Calculated properties

DFT (r2SCAN) gives MgSnO$_{2}$ in Imma (Imm2 ordering) a total-energy difference E − E(ordered Imma) of 0.000 meV/atom.